Formula & Symmetry & System & Theory & Remark & Result \\
\hline
dangling bond on a Ge atom back-bonded to two Ge and one Si, near the interface between SiO$_{2}$ and unstrained Si$_{0.25}$Ge$_{0.75}$(001) & - & 0.5 Å into the Si0.25Ge0.75 from interface 2, total charge 0, reaction: Ge• + H2O → Ge-OH + H & HSE06 hybrid DFT & one path at one site in one model; the released atom ends up bonded, not free; an end point may not be fully relaxed; the path dips below its end; not checked against measurements & final-state energy, E$_{FS}$, with the bare neutral dangling bond and H$_{2}$O in the gas phase as the energy zero 1.55 eV \\
Si(111), with one Cl on each top Si atom & - & surface Cl atom (bonded to C of the adsorbate; 0.8 Å above the adsorbate-free surface's top heavy atom) beside reacted CF2 (turned into CClF2 (with Cl from the slab, on Si)), coverage 0.87 per nm² & r2SCAN ΔSCF on r2SCAN+rVV10 geometries & other products may be lower & binding energy E$_{b}$ of the chlorine 2p3/2 level with respect to the vacuum level of the surface without adsorbates (calibrated to one measured line) 205.06 eV \\
BCl$_{3}$ adsorbed on AlN(10$\bar{1}$0), with one F on each top Al and one H on each top N & - & not dissociated, surface concentration 1.08E14 cm-2 & rev-vdW-DF2//r2SCAN+rVV10 & not checked against measurements; at best metastable, as a reacted form is lower in r2SCAN+rVV10 & binding energy to the surface (negative if bound) -0.38 eV \\
hydroxyl-terminated monoclinic HfO$_{2}$($\bar{1}$11) (2.3 terminal + 2.3 bridging OH per nm²) & - & ordered monolayer of the silanetriol C4H12O3Si (O-H* + R-Si(OH)3 → O-Si(OH)2R* + H2O, R = butyl), Γ = 4.58 molecules nm⁻², 2/cell & rev-vdW-DF2 & the silanes aren't cross-linked & no. of gauche bonds in tails 0 per cell; average number of bonds to the surface 2 per molecule; average distance from the adsorbate's Si to the surface O atoms it is bonded to 1.65 angstrom; average distance from the adsorbate's O to the surface Hf atoms it is bonded to 2.30 angstrom \\
gaseous BH(NH3) & - & name: amminehydridoboron & binary-encounter-Bethe (BEB) theory on G0W0 levels//ωB97X-D3(BJ) & not checked against measurements; a ground state's spin is unsure & electron-impact total ionization cross section (TICS) at 8 eV 0.666 Å²; electron-impact total ionization cross section (TICS) at 10 eV 1.52 Å²; electron-impact total ionization cross section (TICS) at 12 eV 2.20 Å²; electron-impact total ionization cross section (TICS) at 15 eV 3.10 Å²; electron-impact total ionization cross section (TICS) at 20 eV 4.28 Å²; electron-impact total ionization cross section (TICS) at 30 eV 5.97 Å² \\
Al(Me-amd)Cl2 adsorbed on Al/Sc-terminated Al3Sc(111) & - & Me-amd: N,N'-dimethylacetamidinate & detailed balance with unit sticking on rev-vdW-DF2 & this method missed its lab check on binding energies; a pose with a barely broken bond is lower; some starts fell apart, so it may be short-lived & lg(k$_{des}$/s⁻¹) at T = 400 °C 8.2 \\
As vacancy–F complex in the interface region of Al$_{2}$O$_{3}$ on the As-terminated (001) surface of GaAs & - & 0.7 Å deep in GaAs, interface 1, top As-terminated GaAs(001)/Al$_{2}$O$_{3}$ interface & HSE06 hybrid DFT & one site in one model; its depth differs with its charge & total spin magnetic moment (q = +1) 1 μB; shortest bond length of the F atom, to Al, charge state +1 1.756 angstrom; IAO charge of the F atom, charge state +1 -0.49 e; largest local magnetic moment by Hirshfeld analysis, on Ga, charge state +1 0.42 μB \\
alpha-aluminum(III) oxide & R$\bar{3}$c & nearest-neighbor V$_\text{O}$–La$_\text{Al}$ pair, net magnetization 0 μB (q = +2), 1 μB (q = +1), metastable geometry for q = +2 & HISS & - & ΔQ (+2/+1) 2.29 amu^½ Å; maximum displacement of any atom between the q = +2 and q = +1 geometries 0.19 angstrom \\
polar Pca2₁ HfO$_{2}$ containing Al on 12.5% of cation sites together with compensating O-site vacancies on 3.12% of O sites & - & (111) film, biaxial strain ε = -2%, one Hf$_{28}$Al$_{4}$O$_{62}$ quasirandom cell, lowest-lying unconstrained +P to −P path found, 32 f.u. & HSE06 on r2SCAN+rVV10 geometries & a more distorted form of the stress-free polar phase is lower; the saddle is unconfirmed & calculated VBM–CBM gap (at the transition state) 5.4 eV \\
the gas-phase ion-pair formation e⁻ + Me2NNH2 → NMe2⁺ (rearranged) + NH2⁻ + e⁻ & - & parent molecule: 1,1-dimethylhydrazine & ωB97M-V//ωB97X-D3(BJ) & not checked against measurements & reaction threshold energy from thermochemistry at 0 K 7.68 eV \\
hydroxylated ($\bar{1}$11) face of monoclinic-phase ZrO$_{2}$ bearing 4.5 bridging OH groups per square nanometer & - & S atom (bonded to H and C, and to Zr of the surface) of intact adsorbed PhSH, at a coverage of 0.75/nm² & PBEsol ΔSCF on r2SCAN+rVV10 geometries & its lab check passed, but had no case like this; at best metastable, as a reacted form is lower & binding energy E$_{b}$ of the sulfur 2p3/2 level with respect to the vacuum level of the surface without adsorbates (calibrated to one measured line) 168.79 eV \\
HCl* dissociation into Cl* and H* on N-precovered, Si-terminated tetragonal WSi$_{2}$(112) (7.2 N/nm²) & - & surface cell area 1.24 nm² & harmonic transition-state theory on RPBE//rev-vdW-DF2 & the saddle has no imaginary mode on a rigid slab; the surface itself rearranges; any barrier to entering the layer is left out & base-10 logarithm of the reaction probability per incident gas molecule at 300 °C, if not blocked by the layer -4.7 \\
boron nitride & F$\bar{4}$3m & N primary knock-on atom (PKA), E$_{recoil}$ = 32.6 eV, single run, T = 0 K, N = 184 atoms, CN = 4 (B), PKA direction [0.75 0.4 1], 54° off the PKA→B bond vector, impact parameter b = 0.9 Å to N 2.4 Å ahead & r2SCAN molecular dynamics & - & instantaneous KE of the primary recoil (t = 27.35 fs) 0.67 eV; instantaneous KE of the primary recoil (t = 38.51 fs) 0.29 eV; instantaneous KE of the primary recoil (t = 58.91 fs) 0.45 eV; instantaneous KE of the primary recoil (t = 86.69 fs) 0.08 eV; instantaneous KE of the primary recoil (t = 130.15 fs) 0.08 eV \\
initially bare Cu$_{2}$O(111) after substitution of 7.3 O per nm², each by 2 Cl & - & 1.24 nm² surface cell & rev-vdW-DF2//r2SCAN+rVV10 & a rebuilt layer, which a real surface needn't reach & vacuum potential energy step change from the unmodified surface, relative to the deep-slab potential 1.20 eV \\
wurtzite ZnS doped with 4.17% Ca on the cation sites & - & fully relaxed, one Zn$_{46}$Ca$_{2}$S$_{48}$ SQS, uniform switching through the layered hexagonal (P6_3/mmc) structure & DFT-LDA & not checked against measurements & polarisation switching barrier 326.7 meV per formula unit; ΔE between final and initial polarization states, E$_{final}$ − E$_{initial}$, with dopants kept on their original sites 0.0 meV per formula unit; half of the polarisation reversal 2P_s along the c-axis 64.8 μC/cm2 \\
vapor-phase Fe(CO)$_{3}$(PF$_{3}$) splitting into neutral Fe(CO)$_{3}$ and PF$_{3}$ fragments & - & - & ωB97M-V//ωB97X-D3(BJ) & not checked against measurements; a ground state's spin is unsure & 0 K bond dissociation energy 1.29 eV \\
fluorinated anatase TiO2(101), with 10.3 F per nm² & - & reaction Ti* + 4 F* + NH3(g) → Ti vacancy + TiF4(NH3)(g) at a top Ti atom (originally bonded to 4 O and 2 F), 1.16 nm² cell & RPBE//r2SCAN+rVV10 & not checked against measurements & overall reaction energy per atom removed 0.67 eV \\
α-quartz silicon(IV) oxide & - & nearest-neighbor N$_\text{O}$–Hf$_\text{Si}$ pair, ground-state structure at each charge state q & DD-r2SCAN & the supercell may bias an open shell's anisotropy; not checked against measurements & ∂E^f/∂ε$_{biax}$, (001) plane, tensile ε > 0, q = +1, E$_{F}$ = VBM -61 meV/%; rate of change of the formation energy with uniaxial-stress tensile strain along [100], q = +1, Fermi energy at the valence band edge, lowest value over orientations -112 meV/%; maximum strain derivative of the defect formation energy over orientations, uniaxial tension along [100], charge state +1, Fermi level at the VBM 83 meV/% \\
4H-SiC & P63mc & Ti on Si's site next to interstitial F, 4H polytype, charge 0, spin 1/2, on the quasi-cubic site of Si, about Cs symmetry & r2SCAN on HSE06 geometries & this charge is never the stable one & sum of C atomic spin populations 0.19 electrons; sum of F atomic spin populations 0.01 electrons; sum of Si atomic spin populations 0.21 electrons; sum of Ti atomic spin populations 0.58 electrons \\
the reaction AlH(CH3)2* → AlH(CH3)* + CH3* on Al/Ir-terminated IrAl(110) precovered with 2.9 PF3 per nm² & - & 1.02 nm² cell & harmonic transition-state theory on RPBE//rev-vdW-DF2 & a bond is so stretched that an adsorbate may be little more than its pieces; the layer rearranges into a higher form than its reference, and a lower one may exist & lg(k$_{fwd}$/s⁻¹) at 200 °C 7.0; lg(k$_{fwd}$/s⁻¹) at 300 °C 8.0; lg(k$_{fwd}$/s⁻¹) at 400 °C 8.7; log10 of the site-normalized backward rate constant in s⁻¹ at unit coverages, 300 °C 3.4 \\
bare W(110) & - & ordered monolayer of the phosphonic acid C6H2F5O3P (R-PO(OH)2 → RPO3H* + ½ H2, R = pentafluorophenyl) & optB88-vdW on rev-vdW-DF2 geometries & this kind of calculation missed its lab check & molecular areal density of lowest energy per molecule (candidates 2.83, 3.54 and 4.04) 4.04 molecules/nm² \\
HfO$_{2}$/SiO$_{2}$ on Si$_{0.5}$Ge$_{0.5}$(001) pseudomorphically strained to Si & - & O atom (bonded to 2 Si at 1.63 to 1.66 Å with an angle of 142°; 3.4 Å from the defect's centre; 1.0 Å into the amorphous SiO2 from the Si0.5Ge0.5/SiO2 interface at the channel's upper face) at a Si dangling bond (backed by two Si and one Ge) (charge 0; spin moment 1 μB; 0.6 Å into the Si0.5Ge0.5 from the Si0.5Ge0.5/SiO2 interface at the channel's upper face) in a stack & HSE06 ΔSCF & atoms' shifts narrowly missed their lab check; one small model of the interface; the alloy is an ordered stand-in; the mean of any spin-split line & O 1s core-level shift (CLS) referenced to the same atom in the defect-free cell -0.03 eV \\
NH$_{2}$/NH-terminated β-Si$_{3}$N$_{4}$(0001) (6.0 NH$_{2}$/nm², 6.0 NH/nm²) & - & etch step (*N)2(*NH)GeF + HCl(g) → (*N)2GeClF···*NH2 (HCl adding across the Ge-N back bond (to *NH); Ge in place of the reacting Si atom), 1.50 nm² surface cell & HSE06-D3(BJ)//r2SCAN+rVV10 & not checked against measurements; a proton is already shared or passed in the adsorbed state & ΔE$_{ads}$ prior to reaction (< 0 when bound) -1.11 eV \\
the gas-phase dissociative electron attachment e⁻ + Fe(OAc)3 → Fe(OAc)2 + OAc⁻ & - & - & PBE0-D3(BJ)//ωB97X-D3(BJ) & not checked against measurements & reaction threshold energy from thermochemistry at 0 K -0.25 eV \\